r2SCAN+rVV10 gives an unsupported (111) nanosheet comprising 8 cationic layers of orthorhombic Pca21-ZrO2 (P ∥ c, 4 × (O → 2 F) per face, 46 Å² cell) (remark: not checked against measurements) a polar displacement in the film's middle as a share of the bulk's (along the bulk's direction) of 71 %, a polar displacement of the cations relative to the anions in the film's middle (in-plane magnitude) of 0.209 Å and a polar displacement of the cations relative to the anions in the film's middle (toward the positive face) of 0.060 Å.
r2SCAN+rVV10 gives a free-standing (001) film of 2 cation layers cut from polar orthorhombic (Pca21) Hf0.5Zr0.5O2 (polar axis c, Hf and Zr in alternate planes, with 1 × (F⁻ added on the positive face and O replaced by F on the negative face) per 26 Å² cell) (remark: not checked against measurements; it may have no barrier to the lower form; only metastable) a polar displacement in the film's middle as a share of the bulk's (along the bulk's direction) of 113 %, a polar displacement of the cations relative to the anions in the film's middle (in-plane magnitude) of 0.107 Å and a polar displacement of the cations relative to the anions in the film's middle (toward the positive face) of 0.326 Å.
r2SCAN+rVV10 predicts that an unsupported (101) nanosheet comprising 8 cationic layers of orthorhombic Pca21-HfO2 (polar axis c, with 1 × (O²⁻ added on the positive face and O²⁻ taken off on the negative face) per 36 Å² cell) (remark: not checked against measurements) has a polar displacement in the film's middle as a share of the bulk's (along the bulk's direction) of 185 %, a polar displacement of the cations relative to the anions in the film's middle (in-plane magnitude) of 0.341 Å and a polar displacement of the cations relative to the anions in the film's middle (toward the positive face) of 0.408 Å.